HSE06 gives a ZrSnO4(001) slab (C2/c, monoclinic) (7.6 Å film) a VBM depth below vacuum of 7.4 eV.

HISS gives the (010) surface of AgGaSTe (Cc) (4.2 Å film) a calculated min. direct gap of 3.417 eV.

HSE06 predicts that InGa2N2As (Imm2, orthorhombic) has a calculated energy gap of 0.0 eV.

PET-MAD-S 1.6 (machine-learned potential) predicts that In3Al2PSb4 (R3m, rhombohedral) has a cell volume per atom of 31 Å^3/atom.